Calculated properties

Compound & Symmetry & Method & Result \\
\hline
orthorhombic Al3Pd4Ba2 & Cmce & DFT-r2SCAN & interband contribution to ε_2 at 3 eV 10; interband contribution to ε_2 at 5 eV 6.0 \\
tetragonal PdSrLiAs2 & I-4m2 & DFT-r2SCAN & interband contribution to ε_2 at 0.5 eV 8.5; interband contribution to ε_2 at 0.75 eV 9.5; interband contribution to ε_2 at 1 eV 11; interband contribution to ε_2 at 1.25 eV 7.5; interband contribution to ε_2 at 1.5 eV 9.1; interband contribution to ε_2 at 2 eV 10 \\
tetragonal AlPd12Y3 & P4/mmm & DFT-r2SCAN & interband contribution to ε_2 at 3 eV 20; interband contribution to ε_2 at 5 eV 9.1 \\
tetragonal AuPd7Se2 & I4/mmm & DFT-r2SCAN & interband contribution to ε_2 at 0.5 eV 75; interband contribution to ε_2 at 0.75 eV 49; interband contribution to ε_2 at 1 eV 28; interband contribution to ε_2 at 1.25 eV 27; interband contribution to ε_2 at 1.5 eV 23; interband contribution to ε_2 at 2 eV 21 \\
hexagonal Zn3CuPd2Hf3 & P-62m & DFT-r2SCAN & interband contribution to ε_2 at 3 eV 13; interband contribution to ε_2 at 5 eV 8.4 \\
hexagonal Ni4ZrB & P6/mmm & DFT-r2SCAN & interband contribution to ε_2 at 0.5 eV 96; interband contribution to ε_2 at 0.75 eV 77; interband contribution to ε_2 at 1 eV 54; interband contribution to ε_2 at 1.25 eV 41; interband contribution to ε_2 at 1.5 eV 33; interband contribution to ε_2 at 2 eV 23 \\
tetragonal Sn3AgRh4La2 & P-4m2 & DFT-r2SCAN & interband contribution to ε_2 at 0.5 eV 71; interband contribution to ε_2 at 0.75 eV 43; interband contribution to ε_2 at 1 eV 36; interband contribution to ε_2 at 1.25 eV 26; interband contribution to ε_2 at 1.5 eV 19; interband contribution to ε_2 at 2 eV 18 \\
Sc2HfSe4 & Cmmm & DFT-r2SCAN & interband contribution to ε_2 at 0.5 eV 5.9; interband contribution to ε_2 at 0.75 eV 3.2; interband contribution to ε_2 at 1 eV 7.5; interband contribution to ε_2 at 1.25 eV 5.6; interband contribution to ε_2 at 1.5 eV 3.2; interband contribution to ε_2 at 2 eV 1.4 \\
rhombohedral Al6PtTb2Si4 & R-3m & DFT-r2SCAN & interband contribution to ε_2 at 0.5 eV 15; interband contribution to ε_2 at 0.75 eV 17; interband contribution to ε_2 at 1 eV 21; interband contribution to ε_2 at 1.25 eV 18; interband contribution to ε_2 at 1.5 eV 17; interband contribution to ε_2 at 2 eV 25 \\
trigonal Sn2Cs3I9 & P-3m1 & r²SCAN+rVV10 & interband contribution to ε_2 at 0.5 eV 17; interband contribution to ε_2 at 0.75 eV 3.9; interband contribution to ε_2 at 1 eV 2.6; interband contribution to ε_2 at 1.25 eV 1.2; interband contribution to ε_2 at 1.5 eV 1.6; interband contribution to ε_2 at 2 eV 1.2 \\
tetragonal Al12GaZn3 & P4/mmm & DFT-r2SCAN & interband contribution to ε_2 at 0.5 eV 125; interband contribution to ε_2 at 0.75 eV 84; interband contribution to ε_2 at 1 eV 30; interband contribution to ε_2 at 1.25 eV 16; interband contribution to ε_2 at 1.5 eV 15; interband contribution to ε_2 at 2 eV 37 \\
tetragonal CuTiBaAs2 & I-4m2 & DFT-r2SCAN & interband contribution to ε_2 at 0.5 eV 6.8; interband contribution to ε_2 at 0.75 eV 5.7; interband contribution to ε_2 at 1 eV 5.9; interband contribution to ε_2 at 1.25 eV 4.6; interband contribution to ε_2 at 1.5 eV 6.7; interband contribution to ε_2 at 2 eV 6.6 \\